ZnBeTe2 (P-4m2); AMSET without the carriers' screening of phonons (r2SCAN's bands fitted to HSE06's, with spin-orbit coupling); n-type carrier mobility at 300 K computed with AMSET 207 cm2/V·s; AMSET-calculated power factor (PF) at 300 K, maximised over electron concentration 3.8 μW/(cm K²); Seebeck coefficient calculated with AMSET at 300 K and an electron concentration of 10¹⁹ cm⁻³ -164 μV/K; peak n-type ZT at 300 K with an assumed lattice thermal conductivity 0.11; second-best-axis μ_n at 300 K computed with AMSET 168 cm2/V·s; polar optical phonon scattering rate of electrons in the pure crystal at 300 K 24.2 per ps
Tl6Hg (R-3); r²SCAN; E_form 0.01 eV per atom
GaBaK (Cmcm); r2SCAN, for the best-conducting or the mean polarisation (remark: above a zero of ε1 at 2.29 eV that is too damped to count); energy of the lowest-lying plasmon mode for the most conducting or the mean polarization 7.61 eV
In5As3S3 (Pmm2); HSEsol; mean atomic volume 27.8 Å³/atom
GaIn2Cu3Te6 (C2); HSE; E_form -0.43 eV per atom
Pd5Ge (C2/m); r²SCAN; magnetization M 0.00 μB/atom
Ga2Se5 (C2/m); HSE06, on the structure from r2SCAN+rVV10, of the electrons alone, at long wavelengths; Δn (HSE06) 1.212; index of refraction calculated with HSE06 2.965
BiGaO3 (Pcca), wavelength: 589; HSE06 with independent particles, at long wavelengths; zero-frequency refractive index n(0) from HSE06 bands in the IPA 2.08; long-wavelength birefringence in the independent-particle approximation with HSE06 bands 0.077